Computed values

1. HZO (HfZrO4) in Pc, Sc_Hf–H_i complex, polar orthorhombic phase, Hf and Zr in alternate (001) planes, charge -1, spin 1/2, about C1 symmetry, nucleus: H with 1 O at 1.00 Å, 1 Sc at 2.36 Å and 1 Hf at 2.42 Å, part of the defect, 2.6 Å from the atom with the most spin: HSE06 (remark: this charge is never the stable one) A_iso(¹H) 5.16 MHz, T(¹H) (A∥ = A_iso + 2T) 17.1 MHz, Voronoi spin population of the atom 0.195 electrons, net s-electron spin within the atom's projector augmented-wave sphere 0.003 electrons, atomic p spin population ρp (PAW sphere) 0.012 electrons
2. monoclinic ZrO2 in P21/c, Y on Zr's site next to interstitial H, charge +1, spin 1/2, about C1 symmetry, nucleus: H with 1 O at 0.98 Å and 1 Zr at 2.35 Å, part of the defect, 2.93 Å from the atom with the most spin: PBEsol on HSE06 geometries (remark: a lower, rearranged state exists) A_iso(¹H) -0.46 MHz, T(¹H) (A∥ = A_iso + 2T) 1.55 MHz, Voronoi spin population of the atom 0.000 electrons
3. theta-alumina, Mg_Al–H_i complex, charge +1, spin 1/2, on the Al site with 6 O at a mean 1.93 Å, about C1 symmetry, nucleus: H with 1 O at 0.98 Å, part of the defect, 3.67 Å from the atom with the most spin: r²SCAN on HSE06 geometries (remark: HSE06, which gave the structure, may spread the hole too far) A_iso(¹H) 0.10 MHz, T(¹H) (A∥ = A_iso + 2T) 0.99 MHz, Voronoi spin population of the atom 0.000 electrons
4. gallium phosphide (GaP), Si_Ga–H_i complex, charge +1, spin 1/2, about C3v symmetry, nucleus: H with 1 P at 1.62 Å and 1 Si at 1.63 Å, part of the defect, 1.62 Å from the atom with the most spin: DD-PBE0 on HSE06 geometries (remark: this charge is never the stable one) A_iso(¹H) -53.8 MHz, T(¹H) (A∥ = A_iso + 2T) 25.5 MHz, Voronoi spin population of the atom 0.146 electrons
5. zircon-type ZrSiO4, H_i–H_i complex, charge +1, spin 1/2, about C1 symmetry, nucleus: H with 1 O at 0.99 Å, part of the defect, 2.6 Å from the atom with the most spin: PBEsol on HSE06 geometries (remark: this charge is never the stable one) A_iso(¹H) 13.9 MHz, T(¹H) (A∥ = A_iso + 2T) 2.83 MHz, Voronoi spin population of the atom 0.015 electrons